{"compound": "SrMg2Pd (130)", "space_group": "Cmcm, No. 63", "method": "r2SCAN", "γ_surf [J/m^2]": 0.71}
{"compound": "KZnAs", "space_group": "P63/mmc, No. 194", "method": "r2SCAN", "minimum anti-site pair energy [eV]": 2.71}